DFT results

[r2SCAN] MgRhIrSn in F-43m (remark: metallic, and in good metals electrons carry most of the heat): K/G = 3.53, longitudinal sound velocity = 4.63 km s⁻¹, shear sound velocity = 2.10 km s⁻¹, vm = 2.37 km s⁻¹, Debye temperature (ΘD) = 282 K, minimum lattice contribution to the thermal conductivity = 0.79 W/(m K)
[r2SCAN+U] Ca2ScMoO6 in P21/c: K/G = 1.90, longitudinal sound velocity = 8.00 km s⁻¹, shear sound velocity = 4.45 km s⁻¹, vm = 4.95 km s⁻¹, Debye temperature (ΘD) = 643 K, minimum lattice contribution to the thermal conductivity = 1.8 W/(m K)
[r2SCAN] Zn2Ge2AsP3 in C2: K/G = 1.54, longitudinal sound velocity = 5.79 km s⁻¹, shear sound velocity = 3.41 km s⁻¹, vm = 3.78 km s⁻¹, Debye temperature (ΘD) = 411 K, minimum lattice contribution to the thermal conductivity = 0.94 W/(m K)
[r2SCAN] Ti2MnSi2 in P4/mbm (remark: metallic, and in good metals electrons carry most of the heat): K/G = 1.36, longitudinal sound velocity = 7.52 km s⁻¹, shear sound velocity = 4.58 km s⁻¹, vm = 5.06 km s⁻¹, Debye temperature (ΘD) = 618 K, minimum lattice contribution to the thermal conductivity = 1.6 W/(m K)
[r2SCAN] Ca2Cu3O5 in Cmmm: K/G = 2.29, longitudinal sound velocity = 6.39 km s⁻¹, shear sound velocity = 3.36 km s⁻¹, vm = 3.76 km s⁻¹, Debye temperature (ΘD) = 492 K, minimum lattice contribution to the thermal conductivity = 1.4 W/(m K)
[r2SCAN] Ca2Au2In3Ga in Cm (remark: metallic, and in good metals electrons carry most of the heat): K/G = 1.80, longitudinal sound velocity = 3.74 km s⁻¹, shear sound velocity = 2.11 km s⁻¹, vm = 2.35 km s⁻¹, Debye temperature (ΘD) = 247 K, minimum lattice contribution to the thermal conductivity = 0.55 W/(m K)
[r2SCAN+rVV10] NbS2Br2 in C2/m: K/G = 1.72, longitudinal sound velocity = 3.31 km s⁻¹, shear sound velocity = 1.90 km s⁻¹, vm = 2.11 km s⁻¹, Debye temperature (ΘD) = 217 K, minimum lattice contribution to the thermal conductivity = 0.47 W/(m K)
[r2SCAN] La2CuN2F2 in I4/mmm (remark: metallic, and in good metals electrons carry most of the heat): K/G = 2.09, longitudinal sound velocity = 5.66 km s⁻¹, shear sound velocity = 3.06 km s⁻¹, vm = 3.41 km s⁻¹, Debye temperature (ΘD) = 413 K, minimum lattice contribution to the thermal conductivity = 1.1 W/(m K)
[r2SCAN+rVV10] IrAsS4 in C2/m: K/G = 1.37, longitudinal sound velocity = 4.12 km s⁻¹, shear sound velocity = 2.51 km s⁻¹, vm = 2.77 km s⁻¹, Debye temperature (ΘD) = 308 K, minimum lattice contribution to the thermal conductivity = 0.71 W/(m K)
[r2SCAN] VNiRuGa in I-4m2 (remark: metallic, and in good metals electrons carry most of the heat): K/G = 2.85, longitudinal sound velocity = 6.04 km s⁻¹, shear sound velocity = 2.95 km s⁻¹, vm = 3.32 km s⁻¹, Debye temperature (ΘD) = 424 K, minimum lattice contribution to the thermal conductivity = 1.2 W/(m K)
[r2SCAN] LaAuCd in P-62m (remark: metallic, and in good metals electrons carry most of the heat): K/G = 3.22, longitudinal sound velocity = 3.25 km s⁻¹, shear sound velocity = 1.52 km s⁻¹, vm = 1.71 km s⁻¹, Debye temperature (ΘD) = 174 K, minimum lattice contribution to the thermal conductivity = 0.41 W/(m K)
[r2SCAN] La3MgZn8 in R3m (remark: metallic, and in good metals electrons carry most of the heat): K/G = 2.88, longitudinal sound velocity = 3.66 km s⁻¹, shear sound velocity = 1.78 km s⁻¹, vm = 2.00 km s⁻¹, Debye temperature (ΘD) = 220 K, minimum lattice contribution to the thermal conductivity = 0.54 W/(m K)